Task: estimate the ωB97X-D3(BJ) result for gaseous MoF6⁺ (doublet, cation of: molybdenum hexafluoride).
Answer: shortest Mo-F distance (center to ligand) 1.744 Å, longest Mo-F distance (center to ligand) 2.598 Å, smallest F-Mo-F angle 73 degrees and largest F-Mo-F angle 180 degrees

Task: estimate the PBE0-D3(BJ) result for gaseous MoF5(NMe2).
Answer: shortest Mo-F distance (centre to ligand) 1.844 Å, longest Mo-F distance (centre to ligand) 1.859 Å, Mo-N distance (centre to ligand) 1.912 Å, intrinsic atomic orbital charge on the central Mo 2.18 e and Bader charge on the central Mo 3.10 e

Task: estimate the PBE0-D3(BJ) result for gaseous MoF5(NEtMe).
Answer: shortest Mo-F distance (centre to ligand) 1.844 Å, longest Mo-F distance (centre to ligand) 1.862 Å, Mo-N distance (centre to ligand) 1.909 Å, intrinsic atomic orbital charge on the central Mo 2.17 e and Bader charge on the central Mo 3.10 e

Task: estimate the ωB97X-D3(BJ) result for gaseous MoF5(SMe)⁺ (doublet, cation of: pentafluoro(methanethiolato)molybdenum).
Answer: shortest Mo-F distance (center to ligand) 1.781 Å, longest Mo-F distance (center to ligand) 1.802 Å, Mo-S distance 2.584 Å, smallest F-Mo-F angle 89 degrees, largest F-Mo-F angle 163 degrees and smallest F-Mo-S angle 81 degrees